Ti₂SiPTe₂ [P4̄m2, #115]
functional: LDA
average volume per atom: 19 Å³/atom

Hf₂NbSe₂Te₄ [P3m1, #156]
functional: rev-vdW-DF2
electronic DOS in a window of about ±0.2 eV centered on the Fermi energy: 0.413 states/eV per atom

Y₃C₂ [R3̄m, #166], pressure: 1.5 GPa
functional: r²SCAN
unit cell dimension a: 3.610 Å
c-axis length: 27.80 Å
density: 4.617 g/cc
mean NN distance: 2.425 Å
shortest center-to-vertex distance in the C coordination polyhedron: 2.376 Å
distance from carbon to the furthest atom in its first coordination sphere: 2.621 Å

UFeGa [P6̄2m, #189], +2.4% axial strain in the [0001] direction
functional: GGA-PBEsol
⟨ε⊥⟩: -0.958 %

HfPo [P63/mmc]
functional: WC
remark: doubtful
average Fermi velocity: 3.785 10⁵ m/s

SrZrTeO₆ [P312, #149], pressure: 3 GPa
functional: DD-r²SCANH
computed lowest direct band-gap energy E_dir: 6.086 eV
median optical transition energy E_med: 12.71 eV

La₂Cu₂O₅ [Pbam, #55], biaxially strained by +1.6% in the (100) plane
functional: TASK
computed bandgap: 0.0 eV

Y₃IrAl₃SnGe [P6̄, #174], -0.75% axial strain in the [112̄0] direction
functional: HSE
electronic DOS in a window of about ±0.2 eV centered on the Fermi energy: 0.203 states/eV per atom
energy difference ΔE with respect to the unstrained lattice: 0.470 meV/atom
σ_uniaxial (tensile > 0): -1.022 GPa

CdCu8 [I4/mmm]
functional: r²SCAN+SOC
electronic DOS in a window of about ±0.2 eV centered on the Fermi energy: 0.292 states/eV per atom

BaBi [P6₃/mmc, #194]
functional: vdW-DF-C09
remark: without LO-TO splitting
maximum zone-center phonon frequency (no LO-TO splitting): 101 cm^-1

CoNi₂In [I4̄m2, #119]
functional: r²SCAN
average volume per atom: 13 Å³/atom

MgAg₃ [Pmmn, #59]
functional: r²SCAN
unit cell dimension a: 4.770 Å
unit-cell edge length b: 5.808 Å
c-axis length: 5.033 Å
density: 8.286 g/cc
mean NN distance: 2.894 Å

SnPt₂S₄Se₂ [P3m1, #156]
functional: MS2
strong-absorption onset (α = 10 μm⁻¹): 1.590 eV
reflectivity R(λ = 589 nm): 44.80 %
n(589 nm): 4.158
optical extinction coefficient at a wavelength of 589 nm: 1.877
n(193 nm): 2.497
optical extinction coefficient at a wavelength of 193 nm: 1.867

In₃Al₅PAs₇ [R3m, #160]
functional: r²SCAN
average volume per atom: 25 Å³/atom

Xe [Fmmm, #69]
functional: LDA
average volume per atom: 54 Å³/atom

LaSeF [P6₃/mmc, #194], biaxially strained by +2% in the (0001) plane
functional: PET-OMat-S (machine-learned potential)
energy difference ΔE with respect to the unstrained lattice: 9.005 meV/atom
average of the two in-plane principal stresses (tension taken as positive): 3.262 GPa